Simulation summary

a-SiO2 with 4.1 OH/nm², etch step (*O)SiF3 + H2O(g) → *OH + SiF3(OH)(g) (H2O breaking the last Si-O back bond; once the site has reacted with 1 HF), initial Si site coordination: 3 F at 1.56/1.57/1.57 Å + 1 O at 1.59 Å, A_cell = 1.45 nm² by transition-state theory on ωB97M-V//r2SCAN+rVV10 (remark: r2SCAN+rVV10 missed its lab check on barriers; a higher saddle may lie on the way; one patch of a glass that a learned potential made; one site of one small amorphous model; the surface is metastable, as it has a lower form) => log10 of the gas-surface reaction rate per open site in s⁻¹ at 1 Torr and 250 °C, gas phase as the initial state -3.2, log10 of the gas-surface reaction rate per open site in s⁻¹ at 1 Torr and 600 °C, gas phase as the initial state -1.2, log10 k (k in s⁻¹) at 25 °C, starting from the adsorbed state -7.9, log10 k (k in s⁻¹) at 250 °C, starting from the adsorbed state 0.7, log10 k (k in s⁻¹) at 600 °C, starting from the adsorbed state 5.2